DFT results

the gas-phase dissociation Hf(allyl)(NMe2)3⁺ → Hf(NMe2)3 + allyl⁺ by ωB97M-V//ωB97X-D3(BJ) (remark: not checked against measurements) -> dissociation energy at 0 K 4.39 eV
gas-phase dissociation RhCp(NH3)⁻ (rearranged) → Rh(NH3)⁻ (as loosely held pieces) + Cp by ωB97M-V//ωB97X-D3(BJ) (remark: not checked against measurements; the ion is at best metastable; a dipole-bound anion wouldn't show in this basis) -> dissociation energy at 0 K 3.03 eV
the gas-phase dissociation ZrCl3(hfac)⁺ → ZrCl2(hfac) + Cl⁺, hfac: hexafluoroacetylacetonato by ωB97M-V//ωB97X-D3(BJ) (remark: not checked against measurements) -> dissociation energy at 0 K 6.54 eV
gas-phase dissociation Ti(SiMe3)(OMe)3⁻ → Ti(OMe)3 + SiMe3⁻ by ωB97M-V//ωB97X-D3(BJ) (remark: not checked against measurements) -> dissociation energy at 0 K 1.80 eV
gas-phase dissociation Sc(NEtMe)2(OH)⁻ → Sc(NEtMe)(OH)⁻ (rearranged) + NEtMe by ωB97M-V//ωB97X-D3(BJ) (remark: not checked against measurements) -> dissociation energy at 0 K 3.23 eV
gas-phase dissociation SbH(tBu)2⁻ → Sb(tBu)2 + H⁻ by ωB97M-V//ωB97X-D3(BJ) (remark: not checked against measurements; the ion is at best metastable) -> dissociation energy at 0 K 1.65 eV
the gas-phase dissociation S(NHMe)(NEtMe)⁺ → S(NEtMe)⁺ + NHMe by ωB97M-V//ωB97X-D3(BJ) (remark: not checked against measurements) -> dissociation energy at 0 K 2.59 eV
gas-phase dissociation RhCp(CO)(thf)⁺ → RhCp(CO) + THF⁺, thf: tetrahydrofuran by ωB97M-V//ωB97X-D3(BJ) (remark: not checked against measurements; a ground state's spin is unsure) -> dissociation energy at 0 K 4.27 eV